Computed values

bare Ru(0001), reaction SiMe3(NMe2) → C5H14NSi* + H* (by C-H scission; SiMe3(NMe2) = (dimethylamino)trimethylsilane), 1.01 nm² cell | r²SCAN+rVV10 | Bader charge on the reacting C atom in the transition state -0.96 e | Bader charge on the reacting H atom in the transition state -0.02 e
α-cristobalite SiO$_2$(101) with single silanols (one OH per surface Si) at 4.9 per nm², reaction O-InMe2* + O3 → O-InMe(CH2-OOOH)* (oxidant's insertion; following O-H* + InMe3 → O-InMe2* + CH4; the grafted In is bonded to one O and one OH of the surface), 1.63 nm² cell | r²SCAN+rVV10 | Bader charge on the reacting C atom in the transition state -0.47 e | Bader charge on the reacting H atom in the transition state 0.38 e
clean Cu(111) slab, etch step CH3Cl(g) → CH3 (on 3 Cu) + Cl (on 3 Cu) (CH3Cl breaking its C-Cl bond), 0.88 nm² cell | r²SCAN+rVV10 | Bader charge on the reacting C atom in the transition state -0.03 e | Bader charge on the reacting Cl atom in the transition state -0.46 e